First-principles data

We ran r2SCAN+rVV10 on the reaction Al-O + H2O → Al-OH + H-O of one molecule with one Al-O bond in non-crystalline HfAl2O5 (local environment of one typical 1.75 Å bond: 4 O around the attacked Al, 1 Al and 2 Hf around the leaving O, whose remaining bonds make 96° and 126° with that bond) (remark: a learned potential made the glass; other bonds change too; includes a lasting rearrangement of the glass) and found that its ZPVE contribution to the reactant-complex energy (w.r.t. the infinitely separated molecule and glass) is 0.11 eV.

When a substitutional manganese impurity at the silicon site in β-silicon nitride (charge -1, spin 2, about Cs symmetry, nucleus: N with 2 Si at 1.69 Å and 1 Mn at 1.89 Å, 1.89 Å from the atom with the most spin) is calculated with r2SCAN on HSE06 geometries (remark: in a test radical the isotropic part was over 25% off the all-electron value), the isotropic ¹⁴N hfcc is 0.51 MHz and the ¹⁴N anisotropic hyperfine constant b (A∥ = a + 2b) is 1.02 MHz.